Calculated properties

compound & symmetry & system & theory & cell volume per atom [A^3/atom] \\
\hline
Ru2CuAl6 & C2/m & -1.2% uniaxial strain along [100] & vdW-DF-cx & 13.9 \\